{"formula": "LiGe3SbTe5", "sg": "R3m", "xc": "r²SCAN", "remark": "with spin-orbit coupling", "energy relative to the most stable decomposition products [meV/atom]": 53}